| crystal | space group | system | theory | result | experiment |
|---|---|---|---|---|---|
| Ta2Ge | I4/mmm | (110) surface | the study of adsorption in HSE06+D4 (starting from r²SCAN's structures) | adsorption energy of O by HSE06+D4 -2.206 eV | - |
| Li2In3SbO8 | P4332 | - | the study of doping limits (r²SCAN, against HSE06's band edges) | p-type doping limit above the valence-band top 1.90 eV; n-type doping limit below the conduction-band bottom -0.16 eV | - |
| Ca3CdTi8F40 | Cm | - | PBE0 | volume 15.7 Å³ per atom | - |
| Na2In2SiS6 | Cc | (010) facet | r²SCAN | ionization potential 5.23 eV | - |
| PbLaCuS3 | Pnma | - | HSE06 | calculated band gap 2.31 eV | PbLaCuS3 (orthorhombic): band gap 1.5 eV (single crystal, approximate value) |
| LaCoIn4 | Cmcm | - | r²SCAN | volume 23.1 Å³ per atom | - |
| Ti4SiN2 | Cmcm | - | r²SCANh | density 4.90 g/cm³; energy above competing phases 50 meV/atom | - |
| BaV3O6 | Immm | - | HSE06 | calculated least direct gap 0.45 eV | - |